[r²SCAN+U] Cl6CuNiRb2 (space group I4/mmm): Cl 3p orbital occupancy per atom = 5.6, band center ε_3p − E_VBM of occupied Cl states = -1.57 eV
[r²SCAN+rVV10] C2H6Cd3I6N2O2 (space group Pnnm): N 2p orbital occupancy per atom = 4.1, band center ε_2p − E_VBM of occupied N states = -6.30 eV, H 1s orbital occupancy per atom = 0.6, band center ε_1s − E_VBM of occupied H states = -7.86 eV, I 5p orbital occupancy per atom = 5.6, band center ε_5p − E_VBM of occupied I states = -1.50 eV
[DFT-r2SCAN] Ge2NiSc2 (space group P4/mbm): Sc 3d orbital occupancy per atom = 2.0, Sc 3d-band center vs. E_F (occupied states) = -1.93 eV, Ni 3d orbital occupancy per atom = 8.8, Ni 3d-band center vs. E_F (occupied states) = -2.03 eV, Ge 4s orbital occupancy per atom = 1.4, Ge 4s-band center vs. E_F (occupied states) = -9.19 eV
[DFT-r2SCAN] Bi2Pd3Se (space group C2/c): Se 4p orbital occupancy per atom = 4.4, Se 4p-band center vs. E_F (occupied states) = -4.28 eV
[DFT-r2SCAN] ordered Sr0.5Ca0.5PdSn2 (space group Amm2): Pd 4d orbital occupancy per atom = 9.4, Pd 4d-band center vs. E_F (occupied states) = -3.52 eV, Sn 5s orbital occupancy per atom = 1.6, Sn 5s-band center vs. E_F (occupied states) = -7.38 eV, Sn 5p orbital occupancy per atom = 3.0, Sn 5p-band center vs. E_F (occupied states) = -2.88 eV
[r²SCAN+U+rVV10] Br6CaTiTl (space group C2/c): Tl 6s orbital occupancy per atom = 2.0, band center ε_6s − E_VBM of occupied Tl states = -3.81 eV, Tl 6p orbital occupancy per atom = 0.8, Ti 3d orbital occupancy per atom = 2.4, band center ε_3d − E_VBM of occupied Ti states = -2.13 eV, Br 4p orbital occupancy per atom = 5.5
[DFT-r2SCAN] Al3Cu2PdZr3 (space group P-62m): Al 3p orbital occupancy per atom = 2.5, Al 3p-band center vs. E_F (occupied states) = -2.79 eV
[DFT-r2SCAN] ZrOsGe (space group P-62m): Zr 4d orbital occupancy per atom = 3.0, Zr 4d-band center vs. E_F (occupied states) = -2.85 eV, Os 5d orbital occupancy per atom = 7.1, Os 5d-band center vs. E_F (occupied states) = -2.77 eV, Ge 4s orbital occupancy per atom = 1.3, Ge 4s-band center vs. E_F (occupied states) = -9.96 eV
[DFT-r2SCAN] CoCuHf (space group Cmcm): Hf 5d orbital occupancy per atom = 3.2, Hf 5d-band center vs. E_F (occupied states) = -2.40 eV, Co 3d orbital occupancy per atom = 8.0, Co 3d-band center vs. E_F (occupied states) = -1.55 eV, Cu 3d orbital occupancy per atom = 9.7, Cu 3d-band center vs. E_F (occupied states) = -3.36 eV
[DFT-r2SCAN] BeP2O6 (space group C2221): P 3p orbital occupancy per atom = 1.1, band center ε_3p − E_VBM of occupied P states = -5.84 eV, O 2p orbital occupancy per atom = 5.0, band center ε_2p − E_VBM of occupied O states = -3.05 eV
[DFT-r2SCAN] Cr3Ga (space group Fm-3m): Cr 3d orbital occupancy per atom = 5.0, Cr 3d-band center vs. E_F (occupied states) = -2.34 eV, Ga 4s orbital occupancy per atom = 1.2, Ga 4s-band center vs. E_F (occupied states) = -7.44 eV, Ga 4p orbital occupancy per atom = 2.6, Ga 4p-band center vs. E_F (occupied states) = -3.45 eV
[DFT-r2SCAN] AcK3O8P2 (space group P21/m): K 3p orbital occupancy per atom = 6.0, band center ε_3p − E_VBM of occupied K states = -11.59 eV, Ac 6d orbital occupancy per atom = 1.1, band center ε_6d − E_VBM of occupied Ac states = -3.37 eV, Ac 5f orbital occupancy per atom = 0.4, band center ε_5f − E_VBM of occupied Ac states = -2.59 eV
[DFT-r2SCAN] Ni5Te (space group P-62m): Ni 3d orbital occupancy per atom = 8.9, Ni 3d-band center vs. E_F (occupied states) = -1.93 eV, Te 5s orbital occupancy per atom = 1.7, Te 5s-band center vs. E_F (occupied states) = -13.80 eV, Te 5p orbital occupancy per atom = 4.1, Te 5p-band center vs. E_F (occupied states) = -6.48 eV
[r²SCAN+rVV10] Ac3K3S8U (space group R-3m): K 3p orbital occupancy per atom = 6.0, band center ε_3p − E_VBM of occupied K states = -13.81 eV, Ac 6d orbital occupancy per atom = 1.7, Ac 5f orbital occupancy per atom = 0.4, band center ε_5f − E_VBM of occupied Ac states = -2.94 eV, U 6d orbital occupancy per atom = 2.3
[DFT-r2SCAN] Ba2Au2Ge (space group C2/m): Ba 5p orbital occupancy per atom = 6.0, Ba 5p-band center vs. E_F (occupied states) = -13.90 eV, Au 5d orbital occupancy per atom = 9.8, Au 5d-band center vs. E_F (occupied states) = -4.47 eV, Ge 4s orbital occupancy per atom = 1.7, Ge 4s-band center vs. E_F (occupied states) = -7.97 eV
[r²SCAN+U] K3VSi2O7 (space group Cmcm): K 3p orbital occupancy per atom = 6.0, band center ε_3p − E_VBM of occupied K states = -13.11 eV, V 3d orbital occupancy per atom = 3.0, band center ε_3d − E_VBM of occupied V states = -2.17 eV, Si 3p orbital occupancy per atom = 0.9, band center ε_3p − E_VBM of occupied Si states = -5.33 eV
[DFT-r2SCAN] Ta3CrB8 (space group P6/mmm): Ta 5d orbital occupancy per atom = 3.9, Ta 5d-band center vs. E_F (occupied states) = -5.03 eV, Cr 3d orbital occupancy per atom = 5.0, Cr 3d-band center vs. E_F (occupied states) = -2.72 eV, B 2p orbital occupancy per atom = 2.5, B 2p-band center vs. E_F (occupied states) = -6.56 eV
[DFT-r2SCAN] GaLiPtRh (space group F-43m): Rh 4d orbital occupancy per atom = 8.5, Rh 4d-band center vs. E_F (occupied states) = -2.07 eV, Pt 5d orbital occupancy per atom = 9.1, Pt 5d-band center vs. E_F (occupied states) = -3.34 eV, Ga 4s orbital occupancy per atom = 1.1, Ga 4s-band center vs. E_F (occupied states) = -7.27 eV
[r²SCAN+rVV10] C20H22N2NiO10S2 (space group P-1): C 2p orbital occupancy per atom = 2.8, band center ε_2p − E_VBM of occupied C states = -5.14 eV, O 2p orbital occupancy per atom = 4.9, band center ε_2p − E_VBM of occupied O states = -4.31 eV, S 3p orbital occupancy per atom = 1.4, band center ε_3p − E_VBM of occupied S states = -7.08 eV
[r²SCAN+U] Ba2Nb3O12W (space group R-3m): O 2p orbital occupancy per atom = 4.9, band center ε_2p − E_VBM of occupied O states = -4.10 eV
[r²SCAN+U+rVV10] CuPdBr4 (space group C2/m): Cu 3d orbital occupancy per atom = 9.5, band center ε_3d − E_VBM of occupied Cu states = -3.79 eV, Pd 4d orbital occupancy per atom = 8.9, band center ε_4d − E_VBM of occupied Pd states = -1.98 eV, Br 4p orbital occupancy per atom = 5.3, band center ε_4p − E_VBM of occupied Br states = -2.82 eV
[DFT-r2SCAN] Al3GaGe2W3 (space group C2): W 5d orbital occupancy per atom = 5.3, W 5d-band center vs. E_F (occupied states) = -2.49 eV, Ga 4s orbital occupancy per atom = 1.0, Ga 4s-band center vs. E_F (occupied states) = -6.95 eV, Ga 4p orbital occupancy per atom = 2.3, Ga 4p-band center vs. E_F (occupied states) = -3.76 eV
[r²SCAN+rVV10] InSbTe2 (space group R3m): In 5s orbital occupancy per atom = 1.8, In 5s-band center vs. E_F (occupied states) = -4.16 eV, In 5p orbital occupancy per atom = 1.3, Sb 5s orbital occupancy per atom = 1.9, Sb 5s-band center vs. E_F (occupied states) = -9.27 eV, Sb 5p orbital occupancy per atom = 2.7
[DFT-r2SCAN] Ca3Cu2Ni (space group Pnma): Ni 3d orbital occupancy per atom = 9.1, Ni 3d-band center vs. E_F (occupied states) = -1.48 eV, Cu 3d orbital occupancy per atom = 9.9, Cu 3d-band center vs. E_F (occupied states) = -2.96 eV